Simulation summary

Calculations on monoclinic TiSn2Si3O12 (P2) (-1% (100) biaxial strain) with rigid-ion Morse (force field) yield an elastic strain energy of 0.420 meV/atom and an average of the two in-plane principal stresses (tension taken as positive) of -0.418 GPa.
Calculations on cubic SrTiO3 (Pm-3m) (+1% uniaxial strain along [111]) with DFT (PBE) (remark: doubtful: it includes the strain energy of another functional's geometry) yield an elastic strain energy of -3.284 meV/atom.
Calculations on inverse perovskite Sm3InN (ε_[001] = +0.75%, uniaxial) with PET-OMat-S (machine-learned potential) yield an elastic strain energy of 0.611 meV/atom and an axial stress under uniaxial loading (tensile positive) of 1.051 GPa.
With DFT (PBE), we obtain for C15 LaIr2 (+2.4% strain along the [110] axis, no transverse cell relaxation) an elastic strain energy of 8.504 meV/atom and an axial stress under uniaxial loading (tensile positive) of 5.914 GPa.
Calculations on monoclinic Au10InBi (C2) (-1% (100) biaxial strain) with PET-OMat-S (machine-learned potential) yield an elastic strain energy of 0.947 meV/atom and an average of the two in-plane principal stresses (tension taken as positive) of -0.795 GPa.
Calculations on cubic strontium fluoride (-1% (110) biaxial strain) with PET-OMat-S (machine-learned potential) yield an elastic strain energy of 1.194 meV/atom and an average of the two in-plane principal stresses (tension taken as positive) of -1.157 GPa.
With DFT (PBEsol), we obtain for monoclinic GeSi5N8 (Pm) (+3% biaxial strain in (010), no Poisson relaxation) an elastic strain energy of 32.97 meV/atom and an average of the two in-plane principal stresses (tension taken as positive) of 15.49 GPa.
With DFT (PBEsol), we obtain for hexagonal Sn3Ge3N8 (P-6) (ε_[1-100] = +2%, uniaxial) an elastic strain energy of 2.063 meV/atom and an axial stress under uniaxial loading (tensile positive) of 2.495 GPa.
With DFT (PBEsol), we obtain for CSi3 (P3m1) (+2.4% uniaxial strain along [0001]) (remark: doubtful) an elastic strain energy of 4.818 meV/atom.
With PBEsol+D3, we obtain for β-tin nitride (+2% (0001) biaxial strain) an elastic strain energy of 8.545 meV/atom and an average of the two in-plane principal stresses (tension taken as positive) of 3.944 GPa.
Calculations on trigonal Sn2Si6C7Ge (P3m1) (+2.4% biaxial strain in (0001), no Poisson relaxation) with DFT (PBE) (remark: doubtful) yield an elastic strain energy of 15.54 meV/atom.
With GFN1-xTB (tight binding), we obtain for TaW7 (P2/m) (-2.25% uniaxial strain along [001]) an elastic strain energy of 9.896 meV/atom and an axial stress under uniaxial loading (tensile positive) of -8.701 GPa.
Calculations on orthorhombic TaNbN2 (Imm2) (+2.4% biaxial strain in (001), no Poisson relaxation) with DFT (PBE) yield an elastic strain energy of 30.70 meV/atom and an average of the two in-plane principal stresses (tension taken as positive) of 17.86 GPa.
With DFT (PBE), we obtain for β-silicon nitride (+0.75% (0001) biaxial strain) an elastic strain energy of 1.988 meV/atom and an average of the two in-plane principal stresses (tension taken as positive) of 3.982 GPa.
With SevenNet-0 (machine-learned potential), we obtain for rhombohedral HfZr2Nb2O10 (R-3m) (+2% biaxial strain in (0001), no Poisson relaxation) an elastic strain energy of 11.91 meV/atom and an average of the two in-plane principal stresses (tension taken as positive) of 8.331 GPa.
Calculations on Ge3Si5 (Pmm2) (+4.5% biaxial strain in the (001) plane, other dimensions held) with DFT (PBEsol) yield an elastic strain energy of 47.41 meV/atom and an average of the two in-plane principal stresses (tension taken as positive) of 7.265 GPa.